First-principles data

rigid-ion Morse (force field) gives ordered Sn0.75Ge0.25O2 (C222) a mixing enthalpy with respect to I41/amd SnO2 and I41/amd GeO2 of 26.96 meV atom⁻¹.